First-principles data

SnRe2O8 [P-3m1] by r²SCAN => ρ 5.51 g cm⁻³, signed distance to the hull of all other phases (positive above) 152 meV atom⁻¹, cohesive energy 5.38 eV atom⁻¹